Simulation summary

[DFT (r2SCAN)] cubic Tc2MoHf (Fm-3m): modulus of rigidity (G) = 114 GPa, Young's modulus = 296 GPa
[DFT (r2SCAN)] orthorhombic V2Nb4Si5 (Ibam): modulus of rigidity (G) = 130 GPa, Young's modulus = 323 GPa
[DFT (r2SCAN)] orthorhombic AlPd2Er6 (Immm): modulus of rigidity (G) = 30 GPa, Young's modulus = 77 GPa
[r2SCAN+rVV10] rhombohedral GaSc5Te4 (R-3m): modulus of rigidity (G) = 33 GPa, Young's modulus = 84 GPa
[DFT (r2SCAN)] tetragonal Ga3CuAs2Se2 (P-4m2): modulus of rigidity (G) = 38 GPa, Young's modulus = 97 GPa
[DFT (r2SCAN)] tetragonal Zn4CaLi2 (I4/mmm): modulus of rigidity (G) = 21 GPa, Young's modulus = 54 GPa
[r2SCAN+rVV10] tetragonal AlZn2CuSe4 (I-42m): modulus of rigidity (G) = 30 GPa, Young's modulus = 80 GPa
[r2SCAN+rVV10] tetragonal AlLa2Sb4 (P-4m2): modulus of rigidity (G) = 34 GPa, Young's modulus = 86 GPa
[DFT (r2SCAN)] Y2Hf2N3 (C2/m): modulus of rigidity (G) = 114 GPa, Young's modulus = 278 GPa
[DFT (r2SCAN)] monoclinic Sc3YO6 (P21/m): modulus of rigidity (G) = 91 GPa, Young's modulus = 235 GPa
[DFT (r2SCAN)] ScPt2Si (Cmcm): modulus of rigidity (G) = 78 GPa, Young's modulus = 206 GPa
[DFT (r2SCAN)] tetragonal Zn8Pd4Na (I4/mmm): modulus of rigidity (G) = 40 GPa, Young's modulus = 104 GPa
[DFT (r2SCAN)] hexagonal TaScN2 (P63/mmc): modulus of rigidity (G) = 211 GPa, Young's modulus = 511 GPa
[DFT (r2SCAN)] CaPbF4 (P4/mmm): modulus of rigidity (G) = 32 GPa, Young's modulus = 85 GPa
[DFT (r2SCAN)] Mn4FeGe3 (P-31m): modulus of rigidity (G) = 60 GPa, Young's modulus = 152 GPa
[DFT (r2SCAN)] orthorhombic Ni2Ti2Si3 (Cmcm): modulus of rigidity (G) = 90 GPa, Young's modulus = 231 GPa